Computed values

Calculations on Zn2MgSrHF7 (Amm2) with PET-MAD-S 1.6+D3(BJ) (machine-learned potential) (remark: doubtful: the cell and its end members may not have kept one structure) yield a mixing enthalpy with respect to Cmmm SrMgZn2F8 and Cmmm SrMgZn2H8 of -5.376 meV atom⁻¹.